DFT results

crystal  symmetry  theory  remark  result
GdTcSi  P4/nmm  r2SCAN  -  Gd 5d orbital occupancy per atom 2.1; gadolinium 5d band centre (filled states only, Fermi level at zero) -2.25 eV; Gd 4f orbital occupancy per atom 7.1; gadolinium 4f band centre (filled states only, Fermi level at zero) -5.13 eV; Tc 4d orbital occupancy per atom 6.4; technetium 4d band centre (filled states only, Fermi level at zero) -2.08 eV
Cs3Ce3ThTe8  R-3m  HSE06  -  computed band gap 2.10 eV
Ca2SeI2  R-3m  r²SCAN+rVV10  -  energy above the convex hull 14 meV atom⁻¹; E_coh per atom 4.04 eV per atom; mass density 4.06 g/cc; formation energy with SOC -2.018 eV per atom
CuHgF4  I4/mcm  r2SCAN  -  average electron effective mass 0.47 m0
Y11Cu4Al9  Cmmm  r2SCAN  -  volume 22.0 A^3/atom
Hf2Co  Fd-3m  r2SCAN  metallic, and in good metals electrons carry most of the heat  B/G ratio 2.54; longitudinal elastic wave velocity (v_l) 4.09 km s⁻¹; transverse sound velocity 2.08 km s⁻¹; Debye velocity 2.33 km s⁻¹; T_D 265 K; theoretical minimum κ_L 0.67 W m⁻¹ K⁻¹
Na3MnGa3O8  R-3m  r²SCAN+U  -  energy above the convex hull 0.0 meV atom⁻¹; mass density 4.74 g/cc
cesium hexabromouranate(IV)  Fm-3m  r²SCAN+U  -  electric field gradient V_zz at Cs 0.20 ×10²¹ V/m²; quadrupole asymmetry parameter for cesium 0.31; magnitude of e²qQ/h at the Cs site 0.017 MHz; position of the highest-frequency peak in the cesium NQR spectrum 0.004 MHz; electric field gradient V_zz at Br 5.67 ×10²¹ V/m²; quadrupole asymmetry parameter for bromine 0.04